DFT results

Formula; Space group; Method; E_f [eV atom⁻¹]; measured
hexagonal Ba₄SrIn₆; P-6m2, hexagonal; r2SCAN; -0.55; -
orthorhombic Sr₂GaRhO₅; Cmc2₁, orthorhombic; r2SCAN; -2.22; -
rhombohedral Zn₃Al₂SeS₅; R3, rhombohedral; r2SCAN; -1.07; -
tetragonal Sc₃Ni₂Zn; P4/mmm, tetragonal; r2SCAN; -0.45; -
hexagonal LaSn₃ (lanthanum tristannide); P6₃/mmc, hexagonal; r2SCAN; -0.51; LaSn3 (AuCu3 type, Pm-3m): formation enthalpy = -253 kJ/mol (298 K, calorimetry)
Rb2WS4; Pnma; r2SCAN+rVV10; -1.17; -
tetragonal CoNiRh₂; I-4m2, tetragonal; r2SCAN; 0.03; -
rhombohedral NiRhSi₄; R-3m, rhombohedral; r2SCAN; -0.43; -
Tl2U2SnSe6; C2/m; r2SCAN+rVV10; -1.04; -
NpZrS4; C2/m; r2SCAN+rVV10; -1.75; -
Li2HgCdI6; R3; r2SCAN+rVV10; -0.83; -
orthorhombic TaBr₂Cl₂; Immm, orthorhombic; r2SCAN+rVV10; -1.35; -